Computed values

Task: estimate the HSE06+D3 result for C18H12N4 (P-1) (ε_biax = +3% in the (001) plane, all other strains zero).
Answer: theoretical min. direct gap 2.452 eV

Task: estimate the TASK result for Al2GaInBP5 (Cm).
Answer: theoretical min. direct gap 1.294 eV

Q: What does hybrid DFT (HSE06) give for MgHg2ZnSe4 (R3m)?
A: The theoretical min. direct gap is 0.980 eV.

Task: estimate the hybrid DFT (HSE06) result for Al3Ga2NAs4 (R3m).
Answer: theoretical min. direct gap 0.266 eV

Task: estimate the hybrid DFT (HSE06) result for Mg3S2Te (P-3m1) (uniaxial [11-20] strain of -1%).
Answer: theoretical min. direct gap 1.678 eV, strain energy per atom 0.720 meV per atom and uniaxial stress σ (positive in tension) -1.145 GPa

Q: What does hybrid DFT (HSE06) give for Al4Ga2AsSb5 (P3m1)?
A: The theoretical min. direct gap is 0.904 eV and the harmonic mean of the directional hole effective masses is 0.167 m_0.

Task: estimate the r²SCAN-L result for NiBaF6 (R-3m).
Answer: theoretical min. direct gap 1.684 eV

Task: estimate the SCAN result for AgKO2 (Pmmm) (-3% (001) biaxial strain).
Answer: theoretical min. direct gap 1.565 eV